Calculated properties

[GGA-PBEsol] Sn5Ba (space group P6/mmm), point defect Ge_Sn (4-fold site), dopant: Ge, 3.33%: DOS near EF (about ±0.4 eV) = 0.447 states/eV per atom
[PBE+D4] GaInS2 (space group P-3m1), neutral point defect Ga_In, +0.75% biaxial strain in the (0001) plane, 32-atom supercell: calculated widest band gap in the vicinity of the Fermi level = 0.907 eV, calculated highest occupied to lowest unoccupied eigenvalue gap = 0.907 eV
[GGA-PBEsol] Zn2Na2AsSb (space group P4mm) (remark: doubtful): DOS near EF (about ±0.4 eV) = 0.070 states/eV per atom
[SevenNet-l3i5 (machine-learned potential)] Sn3GeO8 (space group Immm), neutral point defect Ge_Sn (site 2 of 2), 24-site supercell, all Δμ = 0 relative to the elemental phases: E_form = 0.55 eV